Simulation summary

[HSE06] As₂Ba₃Cd₂F₄ [I4/mmm]: theoretical band gap Eg = 1.77 eV
[GW (G0W0 from r²SCAN)] NaSi2N3 [P61]: theoretical band gap Eg = 5.61 eV
[HSE06] CdAs₂ (cadmium arsenide) [I4₁22]: theoretical band gap Eg = 0.93 eV; vs lab value: band gap = 1.0 eV (tetragonal)
[r2SCAN] BiGaGe7O18 [P-421m]: theoretical band gap Eg = 0.00 eV